DFT results

B3LYP-D4/C-PCM gives the first transition state in the aqueous cleavage of the Si-C bond of Si(OH)3-CH(SiH3)2 (a cluster model of SiC or SiCO) by water (3 further explicit waters, in pure water, associative path; at this point: Si-O forms and 2 H transfers) a Si-C distance (bond to the leaving group) of 1.898 Å, a magnitude of the imaginary frequency of 698 cm-1, a Si-O distance (forming bond) of 1.841 Å and an angle between the forming bond and the bond to the leaving group of 90 degrees. ωB97X-D3(BJ) gives the post-reaction complex of the ligand exchange Al(C₂H₅)₃ + SiH₂Cl₂ → Al(C₂H₅)₂Cl + SiH₂ClCH₂CH₃ in the gas phase (singlet) a Si-C distance (bond that the reaction forms) of 1.85 Å and a Si-C Mayer bond order (bond that the reaction forms) of 1.11. ωB97X-D3(BJ) predicts that gaseous SiMe(NH2)2⁺ (singlet, cation of: diamido(methyl)silicon) has a Si-C distance of 1.822 Å, a Si-N distance (center to ligand) of 1.649 Å, a C-Si-N angle of 121 degrees and a N-Si-N angle of 118 degrees. ωB97X-D3(BJ) predicts that the transition state of the gas-phase reaction Mo(MeCp)(CO)2(NO) + SiH(NH2)3 → MoH(CO)2(NO) + Si(NH2)3(cyclo[C(CH3)CHCHCHCH]) (singlet path; second reactant: a molecular model of a hydride on nitride; surface modeled: silicon nitride) (remark: another of the model's groups binds in the highest saddle, which may lie too low) has a Si-C distance (forming bond) of 2.24 Å and a Si-C Mayer bond order (forming bond) of 0.60. ωB97X-D3(BJ) gives gaseous SiEtF⁻ (doublet, anion of: ethylfluorosilicon) a Si-C distance (center to ligand) of 1.950 Å, a Si-F distance of 1.706 Å and a C-Si-F angle of 96 degrees. B3LYP-D4/C-PCM gives the second intermediate in the aqueous cleavage of the Si-C bond of Si(OH)3-C≡CH (a cluster model of a low-k film, as made or after a plasma) by F⁻ (3 further explicit waters, etchant at 1 mol/L, associative path; at this point: with the bond broken and a new group on the center) a Si-C distance (bond to the leaving group) of 3.715 Å, a Si-F distance (new bond) of 1.619 Å and an angle between the new bond and the bond to the leaving group of 146 degrees. ωB97X-D3(BJ) predicts that gaseous SiEtF⁺ (doublet, cation of: ethylfluorosilicon) has a Si-C distance (center to ligand) of 1.891 Å, a Si-F distance of 1.559 Å and a C-Si-F angle of 113 degrees. ωB97X-D3(BJ) predicts that the transition state of the gas-phase ligand exchange Ru(CH3)Cp(CO)2 + Si2H6 → RuHCp(CO)2 + CH3SiH2SiH3 (singlet path) has a Si-C distance (forming bond) of 2.17 Å and a Si-C Mayer bond order (forming bond) of 0.57. ωB97X-D3(BJ) predicts that gaseous SiMe(NH2)⁺ (doublet, cation of: amido(methyl)silicon) has a Si-C distance of 1.848 Å, a Si-N distance of 1.649 Å and a C-Si-N angle of 120 degrees. ωB97X-D3(BJ) predicts that the exchange reaction SiH₂I₂(g) + Al(CH₃)₃(g) → SiHI₂CH₃(g) + AlH(CH₃)₂(g) has a Si-C distance (new bond in the first product) of 1.85 Å, a Si-C Mayer bond order (new bond in the first product) of 1.16, a Hirshfeld charge on the Si in the first product of 0.27 e, a Al-H distance (new bond in the second product) of 1.59 Å, a Al-H Mayer bond order (new bond in the second product) of 0.94 and a Hirshfeld charge on the Al in the second product of 0.55 e. B3LYP-D4/C-PCM predicts that the second transition state in the aqueous cleavage of the Si-C bond of Si(OH)3-CH2SiH3 (a cluster model of SiC or SiCO) by OH⁻ (no further explicit waters, etchant at 1 mol/L, associative path; at this point: Si-C breaks and H transfer) has a Si-C distance (bond to the leaving group) of 2.844 Å and a magnitude of the imaginary frequency of 210 cm-1. ωB97X-D3(BJ) predicts that the product complex of the gas-phase reaction RuCp2 + Si(CH3)(OSiH3)3 → Ru(CH3)Cp + Si(OSiH3)3(cyclo[CHCHCHCHCH]) (singlet; second reactant: a molecular model of a methyl; surface modeled: a low-k organosilicate) has a Si-C distance (bond that the reaction forms) of 1.86 Å and a Si-C Mayer bond order (bond that the reaction forms) of 1.07. B3LYP-D4/C-PCM predicts that the first transition state in the aqueous cleavage of the Si-C bond of Si(OH)3-CH2OH (a cluster model of a low-k film, as made or after a plasma) by water (3 further explicit waters, in pure water, associative path; at this point: Si-O forms and 2 H transfers) has a Si-C distance (bond to the leaving group) of 1.907 Å, a magnitude of the imaginary frequency of 672 cm-1, a Si-O distance (forming bond) of 1.826 Å and an angle between the forming bond and the bond to the leaving group of 88 degrees. B3LYP-D4/C-PCM predicts that the first transition state in the aqueous cleavage of the Si-C bond of SiF3-CH3 (a cluster model of a low-k organosilicate) by HF (6 further explicit waters, etchant at 1 mol/L, associative path; at this point: Si-F forms and H transfer) has a Si-C distance (bond to the leaving group) of 1.824 Å, a magnitude of the imaginary frequency of 59 cm-1, a Si-F distance (forming bond) of 2.584 Å and an angle between the forming bond and the bond to the leaving group of 83 degrees. ωB97X-D3(BJ) gives the SiCl(CH₃)₃ + Si₂H₆ → SiHCl(CH₃)₂ + CH₃SiH₂SiH₃ ligand-exchange transition state in the gas phase (singlet path) a Si-C distance (forming bond) of 2.08 Å and a Si-C Mayer bond order (forming bond) of 0.63. ωB97X-D3(BJ) gives gaseous Si(vinyl)Cl (name: chloro(vinyl)silicon) a Si-C distance (center to ligand) of 1.865 Å, a Si-Cl distance of 2.088 Å and a C-Si-Cl angle of 99 degrees. B3LYP-D4/C-PCM predicts that the second transition state in the aqueous cleavage of the Si-C bond of SiF-CH2 at a corner of the cage Si4(CH2)6, whose other corners bear H (a cluster model of SiC) by OH⁻ (3 further explicit waters, etchant at 1 mol/L, associative path; at this point: Si-C breaks and H transfer) has a Si-C distance (bond to the leaving group) of 2.829 Å and a magnitude of the imaginary frequency of 276 cm-1. ωB97X-D3(BJ) predicts that gaseous Si(tBu)F3 (name: (tert-butyl)trifluorosilane) has a Si-C distance (center to ligand) of 1.846 Å, a Si-F distance (center to ligand) of 1.587 Å, a C-Si-F angle of 112 degrees and a F-Si-F angle of 107 degrees. PBE0-D3(BJ) predicts that gaseous SiMe3(SiH3) has a Si-C distance (centre to ligand) of 1.878 Å, a Si-Si distance (centre to ligand) of 2.347 Å and an intrinsic atomic orbital charge on the central Si of 0.90 e. ωB97X-D3(BJ) predicts that an intermediate of the gas-phase reaction Ru(C2H5)Cp(CO)2 + cyclo[CH2SiH2CH2SiH2] → Ru(CH2SiH2CH2SiH2CH2CH3)Cp(CO)2 (singlet, whose only reacting bonds are the old Ru-C and the new Ru-C; second reactant: a molecular model of a carbosilane ring of two Si; surface modeled: a low-k organosilicate) has a Si-C distance (bond that the reaction forms) of 2.47 Å and a Si-C Mayer bond order (bond that the reaction forms) of 0.31. B3LYP-D4/C-PCM predicts that the first transition state in the aqueous cleavage of the Si-C bond of Si(CH2SiH3)2F-CH2SiH3 (a cluster model of SiC or SiCO) by F⁻ (3 further explicit waters, etchant at 1 mol/L, associative path; at this point: Si-F forms) has a Si-C distance (bond to the leaving group) of 1.874 Å, a magnitude of the imaginary frequency of 86 cm-1, a Si-F distance (forming bond) of 2.330 Å and an angle between the forming bond and the bond to the leaving group of 83 degrees. PBE0-D3(BJ) predicts that gaseous Si(vinyl)Cl3 has a Si-C distance (centre to ligand) of 1.835 Å, a Si-Cl distance (centre to ligand) of 2.038 Å, an intrinsic atomic orbital charge on the central Si of 1.15 e and a Bader charge on the central Si of 2.92 e. ωB97X-D3(BJ) gives gaseous SiMe4 (name: tetramethylsilane) a Si-C distance (center to ligand) of 1.875 Å and a C-Si-C angle of 109 degrees. B3LYP-D4/C-PCM predicts that the second transition state in the aqueous cleavage of the Si-C bond of SiF3-CH3 (a cluster model of a low-k organosilicate) by HF2⁻ (6 further explicit waters, etchant at 1 mol/L, associative path; at this point: Si-F forms and H transfer) has a Si-C distance (bond to the leaving group) of 1.870 Å, a magnitude of the imaginary frequency of 109 cm-1, a Si-F distance (forming bond) of 2.441 Å and an angle between the forming bond and the bond to the leaving group of 179 degrees.